Computed values

Compound  Space group  System  Functional  Remark  Result
bare Si(001) slab with the (2×1) reconstruction  -  band of the bend of SiH bonded to three Si (2 modes per cell) at the reacting site after the step Si2H6(g) → Si2H5* + H* (at the two atoms of one dimer (bare Si and bare Si)), 2.4 nm² cell  PBEsol  the product may have lower forms  intensity-weighted band center in the harmonic approximation 581 cm^-1
α-cristobalite SiO2(101) surface with 4.9 single silanol groups per nm²  -  band of the bend of OH bonded to Ru and Si (one mode per cell) at the reacting site after the step O-H* + Ru(EtCp)(dmpd) → O-Ru(EtCp)* + Hdmpd (dmpd = 2,4-dimethylpentadienyl), 1.6 nm² cell  r2SCAN+rVV10  such values missed their lab check in r2SCAN+rVV10; the product may have lower forms  harm. freq. 968 cm^-1
beta-N4Si3  P6_3/m  P-C pair (P_Si–C_Si), charge +1, Cs symmetry, local vibrational mode: the 3rd highest of 5  PBEsol at r2SCAN's lattice  -  harm. freq. 1210 cm^-1